r²SCAN run on Ga4N5Y (R-3m, #166) finished: mean electron mass = 0.28 electron masses
GGA-PBE run on Cl6FeSc, 2D sheet, isotropic in-plane strain of -1% (remark: doubtful) finished: mean electron mass = 3.56 electron masses
GGA-PBEsol run on GeO6Si2 (C222, #21), ε_[100] = +1%, uniaxial finished: mean electron mass = 0.53 electron masses
GGA-PBE run on Hf2KLaS6 (P4/mmm, #123) finished: mean electron mass = 0.26 electron masses
GGA-PBE run on CdIn4MgO8 (F-43m, #216) finished: mean electron mass = 0.20 electron masses
GGA-PBEsol run on cobalt gallate (CoGa2O4) (Fd-3m, #227), lattice parameters set to MnGa2O4 values finished: mean electron mass = 0.34 electron masses
LDA run on BiKO6Sn2 (Amm2, #38), ε_[010] = -1%, uniaxial finished: mean electron mass = 0.30 electron masses
GLLB-SC run on CdHgTe3Zn (Imm2, #44), (001) biaxial strain, ε∥ = +3%, ε⊥ = 0 finished: mean electron mass = 0.03 electron masses
rVV10 run on MoTe6W2 (P3m1, #156) (remark: doubtful) finished: mean electron mass = 0.88 electron masses
rev-vdW-DF2 run on MgGeO2 (Cmc21), +1.5% uniaxial strain along [010], other dimensions held finished: mean electron mass = 0.42 electron masses
PBE+D3(BJ) run on AuBiCl4 (C2/m, #12) finished: mean electron mass = 0.72 electron masses
GGA-PBE run on BrClCsLi (R3m, #160) finished: mean electron mass = 0.41 electron masses
GGA-PBEsol run on SSe3W2, 2D sheet, uniaxial strain of +2% in the sheet plane, transverse to the shortest primitive vector finished: mean electron mass = 0.30 electron masses
GGA-PBEsol run on GeSi (R3m, #160) finished: mean electron mass = 0.27 electron masses
GLLB-SC run on barium metaplumbate (BaPbO3) (Imma, #74), ε = +1% along [100], all other strain components zero finished: mean electron mass = 0.43 electron masses
MS2 run on Al2InN4Sc (P1, #1), P1 configuration, 67% heteroatomic pairs finished: mean electron mass = 0.29 electron masses